Simulation summary

PbSe4Sn3 [Pm-3m, #221] by vdW-DF2 → volume 33 Å³ per atom
GaIn3Se2Te2 [P3m1, #156], Cl_Se (next to 3 Ga), 1 out of 8 by PBE+D4 (remark: doubtful: the moment doesn't fit the electron count, so bands are partly filled on this k-mesh) → net spin moment of the cell 0.556 μB, largest spin moment on one atom 0.054 μB
SSe7Sn4 [Pm, #6], two-dimensional (2D) nanosheet, N = 2 layers by PBE+D3 (remark: doubtful) → ionization potential 6.0 eV
CoCu4 [C2/m, #12] by MACE-MPA-0 (machine-learned potential) (remark: without LO-TO splitting) → top optical phonon 223 cm⁻¹
HfNi2O6Ti [R3, #146] by LDA+U → calculated band gap 2.8 eV
Al5As2P3 [R3m, #160] by PBEsol → hole mass (harmonic mean over directions) 0.300 m_e, shear modulus (Hill average) 43.16 GPa, Young's modulus (Hill average) 109.9 GPa, elastic constant C11 147.0 GPa, elastic constant C12 52.31 GPa
C2GeSi3 [C2221, #20] by HSE03 → calculated band gap 0.8 eV
MgZn3O4 [P3m1], (11-20) surface, 4.9 Å film by PBE (remark: doubtful: it includes the strain energy of another functional's geometry) → surface energy 1.2 J/m²
gamma-CuBr [F-43m], (110) surface, 15.8 Å film by PW91 → electron affinity 4.2 eV
Cu (copper) [Fm-3m, #225] by PBE → density of states within about 0.4 eV of the Fermi level 0.306 states/eV per atom
MoS2Se2W [P-6m2, #187] by r2SCAN+D3(BJ) → lattice constant a 3.234 Å, lattice constant c 12.68 Å
Cd3In [Pm-3m, #221] by r2SCAN+D3(BJ)-ATM → calculated band gap 0.0 eV
Co8GeSi7 [R3], Fe substituting for Co (site 4 of 4), 1 in 16 by PBEsol → substitution energy 0.3 eV
H3Li2Na(10-10) surface [P-3m1, #164], 13.1 Å thick layer by PBEsol → electron affinity 1.3 eV
Fe2SeTe(11-20) surface [P-6m2, #187], 3.9 Å thick layer by PBEsol → surface energy 0.5 J/m²
MoSe4Ta [P-6m2, #187] by optB88-vdW → density of states within about 0.4 eV of the Fermi level 0.369 states/eV per atom